Calculated properties

CuAu-ordered CuInS2 (P-4m2), holes / r2SCAN with spin–orbit coupling (remark: The undoped crystal's own electrons and holes change the coefficient by 10 μV/K or more up to 10¹⁹ per cm³ at 600 K and up to 10²⁰ at 900 K, and the second set's often at heavier doping and lower temperature too. Those values, of which some even have their sign reversed, hang on the gap, and on giving electrons and holes the same relaxation time. r2SCAN usually makes a gap too narrow. HSE06 gives these bands a gap of 1.12 eV) / S (900 K, doping 1e+18 cm⁻³): -110 uV/K / S (900 K, doping 1e+19 cm⁻³): 22 uV/K / S (900 K, doping 1e+20 cm⁻³): 340 uV/K / S (900 K, doping 1e+21 cm⁻³): 182 uV/K